Calculated properties

crystal, space group, system, theory, lowest optical-branch frequency at the BZ center (negative for an imaginary mode) [cm⁻¹]
CsTaOBrCl₃, P1, -, SevenNet-l3i5+D3(BJ) (machine-learned potential), 30.00
delafossite LaCuO₂, -, uniaxial strain ε = +3% along [11-20], WC, 116.8